Computed values

Crystal & Symmetry & Case & Theory & Remark & Result & measured \\
\hline
SrCaF2 & R-3m & - & DFT-PBEsol & - & shear modulus (Hill average) 21.33 GPa; Young's modulus (Hill average) 55.31 GPa; elastic constant C11 74.56 GPa; elastic constant C12 31.41 GPa; elastic constant C13 29.75 GPa; elastic constant C33 77.52 GPa & - \\
Mg4La5Ag & P4/mmm, no. 123 & neutral antisite Mg on the Ag sublattice, pure-element reservoirs, 40-atom supercell & vdW-DF2 & doubtful: it includes the strain energy of another functional's geometry & formation energy 0.7 eV & - \\
(11-20) AuCu5Sn6 surface & R-3, no. 148 & 7.2 Å thin film & DFT-HSE06 & - & calculated band gap 0.0 eV & - \\
La4RhIn & C2/c, no. 15 & In-site Al, 1 in every 4 substituted & mBEEF & - & density of states within about 0.4 eV of the Fermi level 0.971 states/eV per atom & - \\
LiNb3O8 & Cmcm & Pb substituting for Li, 1 in 4 & DFT-PBEsol & doubtful & lattice constant b 20.52 Å & - \\
MgLa3O & Pm-3m, no. 221 & neutral O vacancy, pure-element reservoirs, 40-atom supercell & DFT-PBEsol & - & formation energy 7.0 eV & - \\
TaPd & P4/nmm, no. 129 & Pd-site Mn, 1 in every 16 substituted & DFT-PBEsol & - & substitution energy 1.1 eV & - \\
Mg5Ta3N8 & R-3m, no. 166 & neutral Mg vacancy (site 2 of 3), pure-element reservoirs, 32-atom supercell & SCAN+rVV10 & doubtful: it includes the strain energy of another functional's geometry & formation energy 3.0 eV & - \\
ordered Al0.5In0.5Se & Cm, no. 8 & - & rev-vdW-DF2 & - & shear modulus (Hill average) 15.58 GPa; Young's modulus (Hill average) 39.14 GPa; energy of mixing from InSe and AlSe in the R3m structure -17.43 meV/atom; Poisson's ratio (Hill average) 0.256 & - \\
MgRuNiGa & F-43m, no. 216 & neutral antisite Ni on the Ru sublattice, 32-atom supercell & DFT-r2SCAN & - & mean outward shift of the defect site's first shell of neighbours -0.018 Å; largest shift of a host atom 0.041 Å & - \\
(311) fluorite CeO2 surface & - & 9.8 Å thin film & r2SCAN+D4 & - & electron affinity 3.3 eV & CeO2 (Fm-3m): electron affinity 4 eV (from conduction band minimum versus vacuum) \\
In4GaP2As3 & C2 & (100) surface, 18.7 Å film & r2SCAN+D3(BJ)-ATM & - & calculated smallest direct gap 1.195 eV & - \\
MoP & P3m1, no. 156 & Mo-site Pb, 1 in every 18 substituted & DFT (LDA) & doubtful: it includes the strain energy of another functional's geometry & substitution energy 6.2 eV & - \\
Ba2Ag3Al4Sn & P-4m2, no. 115 & - & DFT (LDA) & - & density of states within about 0.4 eV of the Fermi level 0.550 states/eV per atom & - \\
(11-20) Sr2CuO2Br surface & R-3m, no. 166 & 8.0 Å thin film & r2SCAN+SOC & - & ionization potential 3.3 eV & - \\
Sr2Nb2O7 & Cmc21 & - & DFT (LDA) & doubtful: it includes the strain energy of another functional's geometry & formation energy -3.4 eV/atom & - \\
BaCa3Pd & Pm-3m, no. 221 & neutral Ba vacancy, 40-atom supercell & DFT-PBEsol & - & density of states within about 0.4 eV of the Fermi level 0.897 states/eV per atom & - \\
As & Imma, no. 74 & - & r2SCAN+D3(BJ) & - & lattice constant a 3.682 Å; lattice constant b 5.465 Å; lattice constant c 4.219 Å; density 5.863 g/cm³; mean distance to the nearest neighbour 2.470 Å; mean distance from As to its 6 nearest neighbours 2.801 Å & As (grey metallic (rhombohedral), R-3m): density 5.72 g/cm³ \\
Sr2CuP2O8 & C2/m, no. 12 & neutral O vacancy (site 1 of 3), 26-atom supercell & DFT-r2SCAN & not the ground state & net spin moment of the cell 2 μB; largest spin moment on one atom 0.642 μB & - \\
Hf3Pt2PdZnIn2 & Cm, no. 8 & neutral antisite Pd on the Hf sublattice (6-fold site), 27-atom supercell & DFT-r2SCAN & doubtful: a label or description may not fit the structure that was computed & density of states within about 0.4 eV of the Fermi level 0.463 states/eV per atom & - \\
Ge2SnF8 & C2/m, no. 12 & 2D sheet, N = 3 layers & DFT-HSE06 & - & calculated band gap 4.8 eV & - \\
Ti3VSi8 & C2, no. 5 & Si-site Ga (site 5 of 6), 1 in every 24 substituted & rev-vdW-DF2 & doubtful: it includes the strain energy of another functional's geometry & substitution energy -0.1 eV & - \\
(010) Hf6CoPd2 surface & Amm2, no. 38 & 13.7 Å thin film & DFT-PBEsol & - & surface energy 1.6 J/m2 & - \\
Sc4CNSe2 & P2/m, no. 10 & neutral Sc vacancy (next to 2 C and 1 N), pure-element reservoirs, 32-atom supercell & r2SCAN-L & doubtful: it includes the strain energy of another functional's geometry & formation energy 3.8 eV & - \\
tetragonal CsO2 & I4/mmm & (001) surface, 10.7 Å film & DFT-PBEsol & - & work function 4.2 eV & - \\
ordered PbS0.75Te0.25 & Pm, no. 6 & Pb-site Bi (site 1 of 4), 1 in every 16 substituted & DFT-HSE06 & - & calculated widest gap near the Fermi level 0.540 eV; calculated gap between filled and empty levels 0.000 eV & - \\
CaLa2Pt2PdSn3 & Amm2, no. 38 & - & PET-OMat-S (machine-learned potential) & - & formation energy -1.0 eV/atom & - \\
(101) Ru4FeGa5 surface & P4/mmm, no. 123 & 11.7 Å thin film & N12 & doubtful: it includes the strain energy of another functional's geometry & surface energy 2.4 J/m2 & - \\
Cu3Au-type MnPt3 & - & Pt-site Si, 1 in every 24 substituted & DFT-PBEsol & doubtful & density of states within about 0.4 eV of the Fermi level 0.674 states/eV per atom & - \\
(110) Nb5Se4 surface & I4/m, no. 87 & 20.9 Å thin film & DFT-r2SCAN & - & mean distance to the nearest neighbour 2.655 Å; distance between the film's outermost nuclei 18.84 Å; shortest distance between two atoms 2.604 Å & - \\
ordered Si0.5Ge0.125Sn0.375 & Pmm2, no. 25 & - & DFT (LDA) & - & density of states within about 0.4 eV of the Fermi level 0.093 states/eV per atom & - \\
Ti4Co & I4/m & (100) surface, 3.5 Å film & DFT-PBEsol & - & density of states within about 0.2 eV of the Fermi level 1.268 states/eV per atom & - \\